First-principles data

We ran hybrid DFT (HSE06) on rhombohedral In2Al3As3P2 in R3m, No. 160 and found that its calculated E_g^dir is 2.184 eV. We ran r2SCAN+SOC on rhombohedral In4BAs5 in R3m, No. 160 and found that its DOS within ~0.2 eV of E_F is 0.035 states/eV per atom.